Computed values

DFT (r2SCAN) run on YRhSb [F-43m], (110) surface, 9.1 Å film finished: WF = 3.5 eV
DFT-LDA run on tetragonal Au2Sn [I4/mmm, tetragonal], (101) face, 6.8 Å slab finished: WF = 4.6 eV
DFT (PBEsol) run on ZrIr6Al5 [Cmmm], (010) surface, 12.5 Å film finished: WF = 5.1 eV
r²SCAN+D3(BJ)-ATM+SOC run on tetragonal Cu2Si2Sr [I4/mmm, tetragonal], (100) face, 6.2 Å slab finished: WF = 3.9 eV
DFT-LDA run on trigonal BiHfSbZr [P-3m1, trigonal], (11-20) face, 6.2 Å slab finished: WF = 4.2 eV
MS0 run on trigonal BaInO6Te [P312, trigonal], (11-20) face, 10.9 Å slab finished: WF = 7.2 eV
hybrid DFT (HSE06) run on hexagonal CrMoN4Ta2 [P-6m2, hexagonal], (11-20) face, 7.1 Å slab finished: WF = 4.0 eV
DFT (PBEsol) run on hexagonal CuRh3 [P-6m2, hexagonal], (11-20) face, 5.3 Å slab finished: WF = 4.8 eV
DFT (r2SCAN) run on tetragonal Au2Pd5V [I4/mmm, tetragonal], (100) face, 9.8 Å slab (remark: doubtful) finished: WF = 5.0 eV
DFT (r2SCAN) run on orthorhombic HfMo6Ta5 [Immm, orthorhombic], (001) face, 6.8 Å slab finished: WF = 4.8 eV
DFT (PBEsol) run on Zr2TaC2N [P3m1], (11-20) surface, 6.5 Å film finished: WF = 3.5 eV
rev-vdW-DF2 run on Mg2Sc3Pd4, (0001) film, about 9 Å thick (on the ordered crystal's own axes), with Hf for the outermost Sc finished: WF = 3.1 eV